Task: estimate the r2SCAN+rVV10 result for Ba<sub>2</sub>OTe (001) with a HoHg (110) overlayer, fit 2 (remark: this method failed a lab check: work of separation).
Answer: work of separation 0.657 J/m²

Q: What does r2SCAN+rVV10 give for Fm-3m Al(100) on Ia-3 Lu2O3(110) (remark: this method failed a lab check: work of separation)?
A: The work of separation is 1.21 J/m².

Q: What does r2SCAN+rVV10 give for cubic CdS (111)A with a Ta<sub>2</sub>AlC (0001) overlayer (remark: this method failed a lab check: work of separation)?
A: The work of separation is 3.13 J/m².

Task: estimate the r2SCAN+rVV10 result for ScPtSb (110) with a VN (100) overlayer, fit 2 (remark: this method failed a lab check: work of separation).
Answer: work of separation 1.38 J/m²

Task: estimate the r2SCAN+rVV10 result for AlN (11-20) with a W<sub>2</sub>B (101) overlayer (remark: this method failed a lab check: work of separation).
Answer: work of separation 2.55 J/m²

Q: What does r2SCAN+rVV10 give for CaF<sub>2</sub> (110) with a Cu<sub>3</sub>TaS<sub>4</sub> (110) overlayer?
A: The work of separation is 0.577 J/m², the shortest distance across is 1.92 Å and the interface dipole is 0.945 eV.

Q: What does r2SCAN+rVV10 give for Pm-3m Cu3Au(111) on Pnma BeAl2O4(100) (remark: this method failed a lab check: work of separation)?
A: The work of separation is 1.60 J/m².

Task: estimate the r2SCAN+rVV10 result for TbHg (100) with a Ni (100) overlayer.
Answer: work of separation 3.91 J/m², shortest distance across 2.42 Å and contact potential 1.67 eV

Q: What does r2SCAN+rVV10 give for Li<sub>3</sub>NbO<sub>4</sub> (110) with a Ge<sub>3</sub>N<sub>4</sub> (10-10) overlayer?
A: The work of separation is 1.28 J/m², the shortest distance across is 1.82 Å and the interface dipole is 2.01 eV.

Task: estimate the r2SCAN+rVV10 result for TiP<sub>2</sub>S<sub>6</sub> (110) with a TaMoN (001) overlayer (remark: this method failed a lab check: work of separation).
Answer: work of separation 0.998 J/m²

Q: What does r2SCAN+rVV10 give for CaCN<sub>2</sub> (11-20) with an InP (110) overlayer?
A: The work of separation is 0.856 J/m², the shortest distance across is 2.33 Å and the interface dipole is 1.55 eV.

Q: What does r2SCAN+rVV10 give for ZrIr<sub>3</sub> (110) with a Mo (110) overlayer?
A: The work of separation is 5.71 J/m², the shortest distance across is 2.50 Å and the contact potential is -0.168 eV.

Q: What does r2SCAN+rVV10 give for P3121 GeO2(10-10) on P21 HfZrO4(10-2) [ferroelectric hafnia (210)]?
A: The work of separation is 2.67 J/m², the shortest distance across is 1.76 Å and the interface dipole is 0.683 eV.

Q: What does r2SCAN+rVV10 give for Pd (001) in contact with W-ended tungsten carbide-structured WC (0001)?
A: The work of separation is 5.52 J/m², the work of adhesion (at most twice the metal's surface energy) is 4.20 J/m², the contact angle is 0 degrees and the spacing is 2.09 Å.

Q: What does r2SCAN+rVV10 give for Si<sub>2</sub>CN<sub>4</sub> (100) with a NaTlO<sub>2</sub> (10-14) overlayer?
A: The work of separation is 1.56 J/m², the shortest distance across is 1.66 Å and the interface dipole is -2.78 eV.

Task: estimate the r2SCAN+rVV10 result for AlGaN<sub>2</sub> (100) [wurtzite (11-20)] with a Ga (001) overlayer (remark: this method failed a lab check: work of separation).
Answer: work of separation 1.53 J/m²